Ba7Bi(BO3)6 [R-3] | r²SCAN | electrons per atom (filled shells, Ba 5p): 5.9 | band centre from the valence band top (filled shells, Ba 5p): -11.06 eV | electrons per atom (filled shells, Bi 6s): 1.6 | band centre from the valence band top (filled shells, Bi 6s): -8.90 eV | electrons per atom (filled shells, Bi 6p): 1.3 | band centre from the valence band top (filled shells, Bi 6p): -5.11 eV
C30H22Cl4CuN8O4 [P-1] | r²SCAN+rVV10 | electrons per atom (filled shells, N 2p): 3.2 | band centre from the valence band top (filled shells, N 2p): -4.92 eV | electrons per atom (filled shells, H 1s): 0.7 | band centre from the valence band top (filled shells, H 1s): -5.68 eV | electrons per atom (filled shells, Cl 3p): 5.0 | band centre from the valence band top (filled shells, Cl 3p): -3.63 eV
Pd6In2B [P4/mmm] | r²SCAN | electrons per atom (filled shells, B 2p): 2.3 | band centre from the Fermi level (filled shells, B 2p): -5.59 eV
La4Co3In16 [P4/mmm] | r²SCAN | electrons per atom (filled shells, La 5d): 2.5 | band centre from the Fermi level (filled shells, La 5d): -2.28 eV | electrons per atom (filled shells, La 4f): 0.1 | band centre from the Fermi level (filled shells, La 4f): -1.31 eV | electrons per atom (filled shells, Co 3d): 8.0 | band centre from the Fermi level (filled shells, Co 3d): -1.42 eV